Simulation summary

Q: What does r2SCAN give for Y3Ni6N [Cm]?
A: The density is 7.00 g cm⁻³, the decomposition energy (negative if stable) is 110 meV/atom, the cohesion energy is 5.07 eV atom⁻¹ and the total DOS at the Fermi energy is 0.65 per eV per atom.

Q: What does r2SCAN+U give for monoclinic InTiF4 (indium titanium fluoride) [C2/c]?
A: The density is 4.33 g cm⁻³ and the decomposition energy (negative if stable) is -2 meV/atom.

Q: What does r2SCAN give for orthorhombic PdHf2O6 (palladium hafnium oxide) [P212121]?
A: The average volume per atom is 11.8 Å3/atom.

Task: estimate the r2SCAN result for orthorhombic HfSnF8 (hafnium tin fluoride) [Cmmm].
Answer: mean discharge potential against lithium with a lower cut-off of 1.5 V 3.17 V, lithium storage capacity with a lower cutoff voltage of 1.5 V 239 mAh/g and volume change on Li uptake down to 1.5 V 24 %

Q: What does r2SCAN+rVV10 give for the orthorhombic BiFr3KPt2Sb3 (0 0 1) surface [Pmn21]?
A: The E_surf is 0.33 J m⁻².

Q: What does an optimally tuned hybrid with spin-orbit coupling give for BaY2Te4 [Pnma]?
A: The computed energy gap is 1.69 eV.

Task: estimate the r2SCAN result for Cu3InO6 [C2/m].
Answer: average volume per atom 11.4 Å3/atom

Task: estimate the r2SCAN result for rhombohedral SrScRhS4 (strontium scandium rhodium sulfide) [R3m].
Answer: average volume per atom 21.1 Å3/atom